Relaxed structures from a DFT study of the etch step CH3F(g) → CH3 (on 1 O) + F (on 2 Ga), with the surface's Ga-O parted (CH3F breaking its C-F bond) on bare β-Ga2O3(010)

They can include metastable forms, forms that only their symmetry keeps from distorting, and reference structures, such as a clean host or a free molecule. Many lattices were held, and may come from another functional. Learned potentials proposed many of the starting structures, and made any amorphous part.

A slab (1 C, 1 F, 48 Ga, 3 H and 72 O atoms), relaxed in r2SCAN+rVV10 with the first 40 atoms held:
125
Lattice="11.595 0 0 -2.9132 11.8541 0 0 0 25" pbc="T T F"
O 1.456 0.069 6.014
O 7.253 0.069 6.014
O 1.499 3.641 6.036
O 7.296 3.641 6.036
O 4.134 3.983 6
O 9.931 3.983 6
O -1.263 7.878 6.001
O 4.535 7.878 6.001
O 1.372 8.219 6.035
O 7.17 8.219 6.035
O 1.416 11.791 6.014
O 7.213 11.791 6.014
Ga 1.415 1.8 6.404
Ga 7.213 1.8 6.404
Ga -0.049 4.481 6.366
Ga 5.748 4.481 6.366
Ga 2.92 7.38 6.366
Ga 8.718 7.38 6.366
Ga 1.456 10.06 6.404
Ga 7.253 10.06 6.404
Ga 4.34 0.983 7.488
Ga 10.137 0.983 7.488
Ga 3.006 4.064 7.471
Ga 8.803 4.064 7.471
Ga -0.135 7.796 7.471
Ga 5.663 7.796 7.471
Ga -1.469 10.877 7.488
Ga 4.329 10.877 7.488
O 0.099 5.854 7.574
O 5.896 5.854 7.574
O 2.772 6.006 7.574
O 8.57 6.006 7.574
O 0.068 2.008 7.723
O 5.866 2.008 7.723
O 2.818 2.07 7.684
O 8.616 2.07 7.684
O 0.053 9.79 7.684
O 5.85 9.79 7.684
O 2.803 9.852 7.723
O 8.6 9.852 7.723
O 4.295 0.013 9.11
O 7.292 0.005 9.088
O 10.09 0.002 9.094
O 1.562 3.88 9.13
O 7.354 3.88 9.138
O 4.183 4.069 9.064
O 9.98 4.065 9.066
O -1.317 7.792 9.068
O 4.485 7.801 9.066
O 1.302 7.982 9.128
O 7.109 7.981 9.134
O -1.416 11.851 9.097
Ga 0.004 4.922 9.201
Ga 5.799 4.927 9.204
Ga 2.864 6.947 9.197
Ga 8.661 6.929 9.206
Ga 1.542 9.958 9.247
Ga 1.327 1.905 9.253
Ga 7.115 1.91 9.259
Ga 7.35 9.952 9.25
Ga 10.118 1.007 10.614
Ga 2.995 4.027 10.561
Ga 8.797 4.006 10.566
Ga -0.133 7.83 10.565
Ga 5.669 7.847 10.564
Ga -1.444 10.855 10.623
Ga 4.347 10.855 10.601
Ga 4.315 1.008 10.651
O 2.76 2.049 10.684
O 8.562 2.047 10.676
O 0.027 5.923 10.726
O 2.836 5.944 10.717
O 5.841 5.942 10.72
O 8.635 5.919 10.727
O 0.11 9.802 10.69
O 5.907 9.811 10.686
O 2.74 9.972 10.741
O 0.146 1.857 10.756
O 5.939 1.856 10.764
O 8.533 9.993 10.752
O 7.295 3.847 12.139
O 1.515 3.871 12.112
O 4.262 3.946 12.062
O 10.053 3.899 12.1
O -1.388 7.943 12.097
O 1.358 7.983 12.127
O 4.414 7.961 12.11
O 7.168 7.997 12.125
O 10.022 0.074 12.243
O 4.435 11.768 12.237
O 4.229 0.037 12.253
Ga -0.014 4.934 12.329
Ga 5.785 4.954 12.319
Ga 2.893 6.906 12.329
Ga 8.687 6.903 12.327
Ga 1.552 9.966 12.324
Ga 7.369 9.991 12.348
O -1.35 11.774 12.256
Ga 1.336 1.873 12.353
Ga 7.062 1.859 12.38
Ga 10.164 1.471 13.433
Ga 2.935 4.124 13.395
Ga 8.699 4.126 13.415
Ga -0.043 7.705 13.417
Ga 5.779 7.714 13.418
Ga 4.31 10.344 13.388
Ga -1.487 10.391 13.461
Ga 4.329 1.296 13.603
O 2.82 2.293 13.743
O 0.185 1.966 13.82
O 8.602 2.286 13.806
O 2.881 5.86 13.811
O 8.67 5.863 13.813
O -0.006 5.972 13.818
O 5.803 5.982 13.816
O 0.057 9.539 13.823
O 5.865 9.553 13.811
O 2.692 9.866 13.807
O 8.487 9.898 13.833
O 5.953 1.893 13.862
F 3.849 0.227 15.297
H 2.127 10.523 15.824
H 5.692 0.324 16.166
C 1.913 11.517 16.208
H 1.431 11.529 17.182

A slab (1 C, 1 F, 48 Ga, 3 H and 72 O atoms), relaxed in r2SCAN+rVV10 with the first 40 atoms held:
125
Lattice="11.595 0 0 -2.9132 11.8541 0 0 0 25" pbc="T T F"
O 1.456 0.069 6.014
O 7.253 0.069 6.014
O 1.499 3.641 6.036
O 7.296 3.641 6.036
O 4.134 3.983 6
O 9.931 3.983 6
O -1.263 7.878 6.001
O 4.535 7.878 6.001
O 1.372 8.219 6.035
O 7.17 8.219 6.035
O 1.416 11.791 6.014
O 7.213 11.791 6.014
Ga 1.415 1.8 6.404
Ga 7.213 1.8 6.404
Ga -0.049 4.481 6.366
Ga 5.748 4.481 6.366
Ga 2.92 7.38 6.366
Ga 8.718 7.38 6.366
Ga 1.456 10.06 6.404
Ga 7.253 10.06 6.404
Ga 4.34 0.983 7.488
Ga 10.137 0.983 7.488
Ga 3.006 4.064 7.471
Ga 8.803 4.064 7.471
Ga -0.135 7.796 7.471
Ga 5.663 7.796 7.471
Ga -1.469 10.877 7.488
Ga 4.329 10.877 7.488
O 0.099 5.854 7.574
O 5.896 5.854 7.574
O 2.772 6.006 7.574
O 8.57 6.006 7.574
O 0.068 2.008 7.723
O 5.866 2.008 7.723
O 2.818 2.07 7.684
O 8.616 2.07 7.684
O 0.053 9.79 7.684
O 5.85 9.79 7.684
O 2.803 9.852 7.723
O 8.6 9.852 7.723
O 4.3 0.01 9.105
O 7.288 0.012 9.088
O 1.556 3.883 9.122
O 4.175 4.097 9.072
O 9.978 4.085 9.06
O -1.331 7.787 9.072
O 4.481 7.787 9.057
O 1.285 7.974 9.131
O -1.406 11.825 9.125
O 7.187 11.846 9.089
O 7.337 3.891 9.152
Ga 0.007 4.927 9.198
Ga 5.792 4.951 9.218
Ga 2.856 6.95 9.195
Ga 8.651 6.914 9.213
O 7.113 7.981 9.152
Ga 1.531 9.958 9.203
Ga 1.332 1.889 9.255
Ga 7.112 1.913 9.276
Ga 7.369 9.947 9.272
Ga 8.792 3.985 10.548
Ga 4.299 1.03 10.636
Ga 10.11 1.012 10.599
O 8.573 2.058 10.621
Ga 2.975 4.04 10.559
Ga -0.158 7.82 10.566
Ga 5.638 7.879 10.565
O 2.813 9.906 10.637
Ga 4.395 10.871 10.605
O 2.758 2.063 10.658
O 0.001 5.912 10.739
O 8.61 5.904 10.744
O 2.799 5.97 10.728
O 5.845 5.98 10.736
O 0.137 9.779 10.701
O 5.913 9.804 10.667
Ga -1.423 10.849 10.685
O 0.144 1.848 10.754
O 5.925 1.855 10.783
O 8.551 9.994 10.781
O 9.994 3.848 12.102
O 1.496 3.863 12.083
O 4.236 3.994 12.051
O -1.39 7.923 12.105
O 4.389 7.977 12.122
Ga 1.69 9.952 12.139
O 9.981 0.07 12.225
O 7.188 3.804 12.213
O 1.316 8.014 12.226
O 7.198 8.072 12.213
O 1.293 11.821 12.168
O 4.382 11.771 12.25
Ga -0.058 4.861 12.309
Ga 5.747 5.001 12.34
Ga 8.659 6.901 12.336
O -1.331 11.78 12.291
Ga 1.298 1.878 12.364
Ga 2.873 6.905 12.353
Ga 7.496 10.036 12.429
Ga 6.874 1.837 12.497
Ga 10.079 1.47 13.418
Ga 2.914 4.113 13.386
Ga 8.631 4.101 13.414
Ga -0.124 7.565 13.428
Ga 5.757 7.779 13.438
Ga 4.259 10.401 13.472
Ga 4.111 1.052 13.688
O 2.768 2.296 13.689
O 0.107 1.956 13.804
O 8.501 2.256 13.818
O -0.021 5.845 13.824
O 2.853 5.849 13.823
O 8.667 5.841 13.807
O 5.789 6.042 13.826
O 2.594 9.916 13.771
Ga -1.377 10.711 13.813
O 5.748 1.683 13.948
O 5.823 9.605 13.866
O 8.577 10.079 13.929
O -0.287 9.161 14.391
F -0.024 11.736 14.712
H 1.402 9.034 15.601
C 0.321 9.123 15.717
H 0.09 10.044 16.246
H -0.093 8.27 16.259

A slab (1 C, 1 F, 48 Ga, 3 H and 72 O atoms), relaxed in r2SCAN+rVV10 with the first 40 atoms held:
125
Lattice="11.595 0 0 -2.9132 11.8541 0 0 0 25" pbc="T T F"
O 1.456 0.069 6.014
O 7.253 0.069 6.014
O 1.499 3.641 6.036
O 7.296 3.641 6.036
O 4.134 3.983 6
O 9.931 3.983 6
O -1.263 7.878 6.001
O 4.535 7.878 6.001
O 1.372 8.219 6.035
O 7.17 8.219 6.035
O 1.416 11.791 6.014
O 7.213 11.791 6.014
Ga 1.415 1.8 6.404
Ga 7.213 1.8 6.404
Ga -0.049 4.481 6.366
Ga 5.748 4.481 6.366
Ga 2.92 7.38 6.366
Ga 8.718 7.38 6.366
Ga 1.456 10.06 6.404
Ga 7.253 10.06 6.404
Ga 4.34 0.983 7.488
Ga 10.137 0.983 7.488
Ga 3.006 4.064 7.471
Ga 8.803 4.064 7.471
Ga -0.135 7.796 7.471
Ga 5.663 7.796 7.471
Ga -1.469 10.877 7.488
Ga 4.329 10.877 7.488
O 0.099 5.854 7.574
O 5.896 5.854 7.574
O 2.772 6.006 7.574
O 8.57 6.006 7.574
O 0.068 2.008 7.723
O 5.866 2.008 7.723
O 2.818 2.07 7.684
O 8.616 2.07 7.684
O 0.053 9.79 7.684
O 5.85 9.79 7.684
O 2.803 9.852 7.723
O 8.6 9.852 7.723
O 4.289 0.011 9.098
O 7.29 0.005 9.093
O 10.089 0.003 9.091
O 1.57 3.879 9.127
O 7.359 3.879 9.134
O 4.191 4.068 9.066
O 9.982 4.061 9.066
O -1.31 7.79 9.063
O 4.487 7.794 9.066
O 1.311 7.98 9.128
O 7.113 7.981 9.137
O -1.422 11.848 9.108
Ga 1.328 1.902 9.246
Ga 0.008 4.915 9.198
Ga 5.806 4.932 9.205
Ga 2.868 6.939 9.201
Ga 8.668 6.933 9.203
Ga 7.116 1.909 9.251
Ga 1.543 9.956 9.253
Ga 7.35 9.952 9.259
Ga 4.317 1.006 10.625
Ga 10.119 1.005 10.606
Ga 3.007 4.029 10.561
Ga 8.8 4.014 10.564
Ga -0.122 7.833 10.56
Ga 5.67 7.855 10.565
Ga -1.441 10.852 10.648
Ga 4.35 10.851 10.612
O 0.132 1.889 10.741
O 8.56 2.05 10.688
O 2.763 2.06 10.689
O 0.041 5.918 10.717
O 2.849 5.936 10.725
O 5.836 5.942 10.726
O 8.629 5.919 10.72
O 0.113 9.811 10.683
O 5.905 9.811 10.674
O 5.935 1.869 10.754
O 2.727 10.003 10.754
O 8.529 10.006 10.765
O 1.515 3.875 12.131
O 4.264 3.916 12.093
O 7.304 3.863 12.127
O 10.058 3.906 12.107
O -1.385 7.913 12.062
O 1.364 7.988 12.112
O 4.42 7.959 12.102
O 7.182 8.017 12.142
O 10.036 0.089 12.241
O -1.35 11.827 12.246
O 4.449 11.787 12.24
O 4.228 0.086 12.257
Ga 1.317 1.895 12.322
Ga 7.103 1.869 12.347
Ga -0.017 4.959 12.33
Ga 5.784 4.957 12.326
Ga 2.893 6.923 12.329
Ga 8.687 6.906 12.32
Ga 1.545 9.986 12.354
Ga 7.418 10.001 12.387
Ga 10.163 1.503 13.406
Ga 8.696 4.145 13.415
Ga 2.922 4.152 13.413
Ga -0.057 7.74 13.394
Ga 5.777 7.734 13.415
Ga 4.312 10.393 13.434
Ga 4.365 1.465 13.465
Ga -1.445 10.576 13.602
O 0.06 9.57 13.739
O 0.189 1.98 13.816
O 5.987 1.959 13.835
O 2.823 2.323 13.831
O 8.609 2.305 13.807
O 2.886 5.884 13.818
O 8.672 5.877 13.816
O 0 6.005 13.813
O 5.805 5.997 13.812
O 5.874 9.576 13.803
O 2.696 9.899 13.821
O 8.528 9.977 13.869
F -0.875 11.669 15.255
H 1.02 1.467 15.853
C 1.165 0.454 16.216
H -2.672 11.732 16.218
H 1.696 0.389 17.162

A slab (1 C, 1 F, 48 Ga, 3 H and 72 O atoms), relaxed in r2SCAN+rVV10 with the first 40 atoms held:
125
Lattice="11.595 0 0 -2.9132 11.8541 0 0 0 25" pbc="T T F"
O 1.456 0.069 6.014
O 7.253 0.069 6.014
O 1.499 3.641 6.036
O 7.296 3.641 6.036
O 4.134 3.983 6
O 9.931 3.983 6
O -1.263 7.878 6.001
O 4.535 7.878 6.001
O 1.372 8.219 6.035
O 7.17 8.219 6.035
O 1.416 11.791 6.014
O 7.213 11.791 6.014
Ga 1.415 1.8 6.404
Ga 7.213 1.8 6.404
Ga -0.049 4.481 6.366
Ga 5.748 4.481 6.366
Ga 2.92 7.38 6.366
Ga 8.718 7.38 6.366
Ga 1.456 10.06 6.404
Ga 7.253 10.06 6.404
Ga 4.34 0.983 7.488
Ga 10.137 0.983 7.488
Ga 3.006 4.064 7.471
Ga 8.803 4.064 7.471
Ga -0.135 7.796 7.471
Ga 5.663 7.796 7.471
Ga -1.469 10.877 7.488
Ga 4.329 10.877 7.488
O 0.099 5.854 7.574
O 5.896 5.854 7.574
O 2.772 6.006 7.574
O 8.57 6.006 7.574
O 0.068 2.008 7.723
O 5.866 2.008 7.723
O 2.818 2.07 7.684
O 8.616 2.07 7.684
O 0.053 9.79 7.684
O 5.85 9.79 7.684
O 2.803 9.852 7.723
O 8.6 9.852 7.723
O 1.495 0.002 9.09
O 4.294 0.015 9.112
O 7.293 -0.001 9.096
O 10.091 0.003 9.094
O 1.56 3.88 9.132
O 7.359 3.88 9.134
O 4.183 4.065 9.06
O 9.982 4.067 9.068
O -1.317 7.792 9.069
O 4.486 7.801 9.066
O 1.303 7.983 9.127
O 7.108 7.981 9.132
Ga 0.004 4.927 9.203
Ga 5.801 4.922 9.2
Ga 2.864 6.949 9.197
Ga 8.661 6.93 9.206
Ga 1.544 9.96 9.249
Ga 7.345 9.951 9.249
Ga 1.325 1.909 9.252
Ga 7.118 1.906 9.255
Ga 10.118 1.01 10.613
Ga 2.999 4.026 10.558
Ga 8.799 4.011 10.568
Ga -0.132 7.838 10.565
Ga 5.669 7.841 10.565
Ga -1.449 10.853 10.605
Ga 4.346 10.854 10.618
Ga 4.319 1.006 10.656
O 2.76 2.046 10.689
O 8.562 2.05 10.676
O 0.024 5.929 10.729
O 2.827 5.938 10.711
O 5.849 5.936 10.714
O 8.646 5.926 10.731
O 0.107 9.802 10.684
O 5.908 9.812 10.692
O 2.737 9.975 10.746
O 0.148 1.856 10.758
O 5.94 1.861 10.758
O 8.528 9.992 10.751
O 1.517 3.862 12.121
O 7.31 3.857 12.131
O 10.066 3.892 12.103
O 4.266 3.952 12.053
O 4.412 7.938 12.095
O -1.39 7.965 12.11
O 1.362 7.984 12.126
O 7.157 7.995 12.125
O 10.021 0.083 12.241
O -1.346 11.757 12.242
O 4.235 0.039 12.26
Ga 1.351 1.862 12.343
Ga -0.007 4.935 12.327
Ga 5.792 4.954 12.318
Ga 2.892 6.897 12.324
Ga 8.683 6.914 12.33
Ga 1.566 9.969 12.341
Ga 7.337 9.995 12.343
O 4.434 11.779 12.25
Ga 7.073 1.869 12.367
Ga 10.182 1.479 13.432
Ga 2.947 4.12 13.391
Ga 8.708 4.133 13.417
Ga -0.028 7.702 13.42
Ga 5.76 7.718 13.415
Ga -1.507 10.323 13.389
Ga 4.294 10.394 13.452
Ga 4.357 1.288 13.614
O 2.84 2.288 13.749
O 0.221 1.911 13.838
O 5.96 1.946 13.836
O 8.623 2.295 13.807
O 2.878 5.854 13.809
O 8.68 5.87 13.813
O -0.004 5.97 13.817
O 5.807 5.984 13.813
O 0.051 9.535 13.824
O 5.847 9.56 13.799
O 2.683 9.876 13.83
O 8.464 9.899 13.825
F 3.898 0.212 15.313
H 1.914 0.76 15.315
C 2.605 0.207 15.956
H -0.557 11.01 16.086
H 2.743 0.71 16.91

A slab (1 C, 1 F, 48 Ga, 3 H and 72 O atoms), relaxed in r2SCAN+rVV10 with the first 40 atoms held:
125
Lattice="11.595 0 0 -2.9132 11.8541 0 0 0 25" pbc="T T F"
O 1.456 0.069 6.014
O 7.253 0.069 6.014
O 1.499 3.641 6.036
O 7.296 3.641 6.036
O 4.134 3.983 6
O 9.931 3.983 6
O -1.263 7.878 6.001
O 4.535 7.878 6.001
O 1.372 8.219 6.035
O 7.17 8.219 6.035
O 1.416 11.791 6.014
O 7.213 11.791 6.014
Ga 1.415 1.8 6.404
Ga 7.213 1.8 6.404
Ga -0.049 4.481 6.366
Ga 5.748 4.481 6.366
Ga 2.92 7.38 6.366
Ga 8.718 7.38 6.366
Ga 1.456 10.06 6.404
Ga 7.253 10.06 6.404
Ga 4.34 0.983 7.488
Ga 10.137 0.983 7.488
Ga 3.006 4.064 7.471
Ga 8.803 4.064 7.471
Ga -0.135 7.796 7.471
Ga 5.663 7.796 7.471
Ga -1.469 10.877 7.488
Ga 4.329 10.877 7.488
O 0.099 5.854 7.574
O 5.896 5.854 7.574
O 2.772 6.006 7.574
O 8.57 6.006 7.574
O 0.068 2.008 7.723
O 5.866 2.008 7.723
O 2.818 2.07 7.684
O 8.616 2.07 7.684
O 0.053 9.79 7.684
O 5.85 9.79 7.684
O 2.803 9.852 7.723
O 8.6 9.852 7.723
O 4.294 0.013 9.109
O 7.292 0.004 9.09
O 10.09 0.002 9.094
O 1.561 3.88 9.128
O 7.355 3.88 9.137
O 4.183 4.069 9.063
O 9.98 4.065 9.067
O -1.318 7.792 9.067
O 4.486 7.801 9.066
O 1.301 7.982 9.127
O 7.109 7.982 9.134
O -1.418 11.851 9.097
Ga 0.004 4.922 9.201
Ga 5.799 4.926 9.203
Ga 2.864 6.949 9.197
Ga 8.661 6.929 9.205
Ga 1.542 9.959 9.247
Ga 7.348 9.952 9.25
Ga 1.326 1.906 9.253
Ga 7.116 1.91 9.258
Ga 4.315 1.01 10.648
Ga 10.118 1.008 10.614
Ga 2.995 4.029 10.56
Ga 8.798 4.006 10.567
Ga -0.133 7.832 10.563
Ga 5.669 7.848 10.565
Ga -1.445 10.855 10.623
Ga 4.346 10.856 10.604
O 8.562 2.048 10.678
O 2.76 2.05 10.683
O 0.026 5.924 10.726
O 2.835 5.945 10.716
O 5.842 5.942 10.719
O 8.635 5.92 10.726
O 0.109 9.802 10.689
O 5.907 9.812 10.687
O 2.739 9.972 10.742
O 0.146 1.859 10.756
O 5.94 1.857 10.763
O 8.531 9.994 10.752
O 7.296 3.848 12.139
O 1.515 3.873 12.111
O 4.262 3.947 12.061
O 10.053 3.901 12.102
O -1.389 7.944 12.095
O 1.358 7.985 12.128
O 4.414 7.959 12.11
O 7.167 7.999 12.125
O 4.227 0.038 12.249
O 10.023 0.076 12.243
O 4.435 11.769 12.24
Ga -0.014 4.938 12.33
Ga 5.785 4.954 12.318
Ga 2.892 6.905 12.329
Ga 8.686 6.905 12.326
Ga 1.551 9.968 12.327
Ga 7.369 9.994 12.348
O -1.353 11.776 12.255
Ga 1.336 1.875 12.352
Ga 7.063 1.86 12.38
Ga 10.165 1.476 13.432
Ga 2.935 4.124 13.393
Ga 8.699 4.13 13.416
Ga -0.045 7.708 13.414
Ga 5.78 7.716 13.417
Ga 4.308 10.345 13.394
Ga -1.488 10.396 13.463
Ga 4.329 1.297 13.597
O 2.819 2.292 13.741
O 0.187 1.965 13.821
O 8.602 2.289 13.806
O 2.88 5.859 13.811
O 8.673 5.867 13.814
O -0.007 5.976 13.818
O 5.805 5.983 13.815
O 0.055 9.542 13.822
O 5.864 9.554 13.81
O 2.688 9.876 13.814
O 8.486 9.9 13.834
O 5.951 1.901 13.859
F 3.856 0.213 15.281
H 2.112 10.535 15.916
H 5.72 0.343 16.099
C 1.928 11.563 16.215
H 1.467 11.667 17.194
